ordered In0.5Al0.5ScO3 (R3) by PBE -> formation energy from the elements -2.85 eV per atom
ordered In0.75Ga0.25P0.25Sb0.75 (Amm2) by MACE-MPA-0 (machine-learned potential) -> formation energy from the elements -0.10 eV per atom